Calculated properties

Formula, Functional, Remark, Result
AlH2F on Al/Rh-terminated RhAl(110), RPBE//rev-vdW-DF2, the same calculation in rev-vdW-DF2 missed its lab check on binding energies, harmonic free energy of adsorption at 10 Pa (200 °C) -1.42 eV; harmonic free energy of adsorption at 10 Pa (300 °C) -1.19 eV; harmonic free energy of adsorption at 10 Pa (400 °C) -0.96 eV
gas-phase ligand exchange between CrO2Cl2 and BH3 to form CrH(O)2Cl and BH2Cl, transition-state theory with Eckart tunneling on PBE0-D3(BJ)//ωB97X-D3(BJ), "not checked against measurements; overstated, as the saddle lies below the reactants", "log10 of the rate constant in cm³ molecule⁻¹ s⁻¹ (100 °C, high-pressure limit) -10.7; log10 of the rate constant in cm³ molecule⁻¹ s⁻¹ (200 °C, high-pressure limit) -11.2; log10 of the rate constant in cm³ molecule⁻¹ s⁻¹ (300 °C, high-pressure limit) -11.5; log10 of the rate constant in cm³ molecule⁻¹ s⁻¹ (400 °C, high-pressure limit) -11.6"